First-principles data

Formula  Space group  System  Theory  Result
Cd₃Se₂Te  Cmc2₁  -  SevenNet-l3i5+D3(BJ) (machine-learned potential)  cell volume per atom 30.6 Å³ per atom
CrNaO₂  C2/m  -  HSE03  largest local spin magnetic moment μ_spin 2.895 μ_B
BiSbSe2Te  -  sheet, +2% uniaxial strain along a shortest lattice vector  PBEsol  average nearest-neighbor distance ⟨dNN⟩ 2.879 angstrom; vertical height h between the lowest and highest atoms 7.134 angstrom; smallest first-neighbour distance of tellurium 3.131 angstrom; maximum first-shell bond length around tellurium 3.217 angstrom; transverse in-plane strain ε_trans -0.609 %
CaBaF₄  P4/mmm  under biaxial strain of +1% in the (001) plane  r2SCAN  strain-induced change in total energy 0.827 meV per atom; average in-plane stress (tensile positive) 1.206 GPa
K₂BaS₂  P-3m1  [11-20] axis strained by +1%, remaining dimensions unchanged  WC  calculated minimum direct band gap 2.929 eV
AlGaAsSb  P3m1  +1.6% strain applied along the [0001] axis  PBE  cell length a 4.200 angstrom; c 7.061 angstrom; ρ_calc 4.517 g/cm3; average nearest-neighbor distance ⟨dNN⟩ 2.558 angstrom; smallest first-neighbour distance of antimony 2.632 angstrom; maximum first-shell bond length around antimony 2.732 angstrom
K2Ag2SeTe  P4mm  -  PBEsol  cell length a 4.574 angstrom; c 7.750 angstrom; ρ_calc 5.125 g/cm3; average nearest-neighbor distance ⟨dNN⟩ 2.998 angstrom; smallest first-neighbour distance of selenium 2.799 angstrom; maximum first-shell bond length around selenium 2.799 angstrom
Pt₅Pd  P-6m2  -  SevenNet-l3i5 (machine-learned potential)  E_form 0.01 eV per atom